Calculated properties

Cd₅Mg₂STe₆ [Cm] / hybrid DFT (HSE06) / computed Eg (direct) 1.773 eV
NiCuO₂ [C2/m], parallel spin configuration / hybrid DFT (HSE06) (remark: doubtful) / computed Eg 1.83 eV [experiment: NiCuO2 (phase not stated): band gap 2.4 eV (sol-gel film on p-Si)]
CaMnPH [P63mc] / PBEsol+SOC (remark: not the ground state) / net magnetic moment μ 0.90 μ_B/atom
GaZnPdIr₂FeTi₂ [I2₁2₁2₁], +2.4% [100] uniaxial strain / hybrid DFT (HSE06) / computed Eg 0.00 eV
zincblende CoN, (110) biaxial strain, ε = +2% / BLYP / density of states N(E) averaged over approximately EF ± 0.2 eV 0.791 states/eV per atom / average electron speed at the Fermi level 4.570 10⁵ m/s / strain energy per atom 6.486 meV atom⁻¹ / half-trace of the in-plane stress tensor (compression negative) 5.258 GPa
TaAs₂SbO₁₀ [Fmm2], 8 GPa / DFT (LDA) / atomic volume 10.9 Å³ per atom
IrV₈ [I4/mmm] / MS0 / density of states N(E) averaged over approximately EF ± 0.2 eV 1.121 states/eV per atom
NiHf₃O [Cmcm] / DFT (PBEsol) / atomic volume 15.1 Å³ per atom
SnZrPb₂O₆ [P4/mmm] / hybrid DFT (HSE06) / E_onset (α = 10 μm⁻¹) 4.688 eV / reflectivity R(λ = 589 nm) 15.60 % / index of refraction at 589 nm 2.306 / absorption index k at 589 nm 0.000 / index of refraction at 193 nm 2.475 / absorption index k at 193 nm 1.320
GaNi₅P [P4/mmm], (100) in-plane biaxial strain of +2%, no out-of-plane cell relaxation / PET-OMAD-S (machine-learned potential) / strain energy per atom 11.37 meV atom⁻¹ / half-trace of the in-plane stress tensor (compression negative) 7.813 GPa
CuMn₂Cr [Fm3̄m] / PBEsol+DMFT / largest lasting magnetic moment of any d shell in the paramagnetic regime 3.506 μB / largest instantaneous d-electron local moment 3.718 μB
Ga₂MgTe₄ [I422] / DFT (PBEsol) (remark: without LO-TO splitting) / ω_max(Γ) 231 cm^-1